Simulation summary

formula & case & method & remark & vertical level above valence band of GaN (charge -1 to -2) [eV] & relaxation energy after the vertical transition (charge -1 to -2) [eV] & vertical level above valence band of GaN (charge -2 to -1) [eV] & relaxation energy after the vertical transition (charge -2 to -1) [eV] & mass-weighted displacement ΔQ between the charge states (-1/-2) [amu^½ Å] \\
\hline
Ga-vacancy defect near the interface of a pseudomorphically strained Al0.25Ga0.75N epilayer on GaN(0001) & 6.1 Å into the Al0.25Ga0.75N from interface 2, the N-face (000-1) of GaN against Al0.25Ga0.75N, site bonded to 4 N & HSE06 hybrid DFT & one site in one model; this method missed its lab check & 2.29 & 0.62 & 1.13 & 0.54 & 1.6 \\